Calculated properties

Crystal  Symmetry  System  Functional  Result  experiment
CdIn2SnSb4  P2221  -  r²SCAN+rVV10  volume per atom 34.5 Å³ per atom  -
In3SnGeSbAs2  R3m  -  r2SCAN  shear modulus of elasticity 28 GPa; Young's modulus E 71 GPa  -
MgMn2MoO6  P21  -  r²SCAN+U  crystallographic density Dx 4.66 g/cc; energy relative to the most stable decomposition products 151 meV atom⁻¹  -
SnOF2  Immm  -  HSE06  calculated lowest direct bandgap 4.31 eV; crystallographic density Dx 4.90 g/cc  SnOF2 (cubic): density = 4.77 g/cm³
GeSeS  P-4  -  r²SCAN+rVV10  net spin moment 0.00 μB/atom  -
Cu2Ni2O5  Pna21  -  r²SCAN+U  volume per atom 9.9 Å³ per atom  -
Sc2Mn3Co  P63/mmc  (10-12) surface, spin-unpolarized  PBEsol  surface formation energy 2.57 J/m^2  -
RuIr2O7  Cc  -  r²SCAN+rVV10  net spin moment 0.00 μB/atom  -